Simulation summary

NdCu4Ag(110) surface (F-43m, cubic) was studied in r²SCAN+rVV10, where its surface energy equals 1.73 J/m2.
orthorhombic perovskite HoGaO3 was studied in r²SCAN, where its volume equals 10.8 Å³/atom.